crystal	system	method	remark	O 1s core-level binding energy (CLBE, from the surface's pre-adsorption vacuum level, aligned to one measured peak) [eV]	O 1s binding energy shift relative to the substrate peak [eV]
hydroxylated m-HfO2(001) slab with 7.6 bridge-bonded OH per nm² of surface	surface O atom (bonded to H and 2 Hf; donating an H bond to O; 0.3 Å below the adsorbate-free surface's top heavy atom) beside the adsorbed product of the step O-H* + (O)2HfCl2* → (O)3HfCl* + HCl (earlier: HfCl4 binds at O-H and loses Cl as HCl, then the grafted group loses Cl as HCl to another O-H), coverage 0.95 per nm²	HSE06 ΔSCF on r2SCAN+rVV10 geometries	its lab check passed, but had no case like this; the product may have lower forms	536.25	0.94
trimethylsilylated α-cristobalite SiO2(101) (2.4 OSiMe3/nm², 2.4 OH/nm²)	O atom (in a molecule with no bond to the surface; bonded to H and P; donating an H bond to O; one of 2 alike) of intact adsorbed BuPO3H2, coverage 0.61 per nm²	HSE06 ΔSCF on r2SCAN+rVV10 geometries	its lab check passed, but had no case like this; one of several forms of this termination	537.79	0.56